According to BEEF-vdW on rev-vdW-DF2 geometries, an ordered monolayer of the carboxylic acid C13H23F3O2 (R-COOH → RCOO* + H*, R = 12,12,12-trifluorododecyl, H* on a surface anion) on bare rutile TiO2(110) (remark: not checked against measurements; sensitive to the slab's thickness; a small difference, which magnifies errors; at one density or more, not every molecule is bonded to the surface; at one density or more, protons moved, so the layer isn't quite the equation's product) has a ΔE per added molecule (3.49 → 3.92 molecules/nm², ΔE < 0 favorable) of -1.7 eV.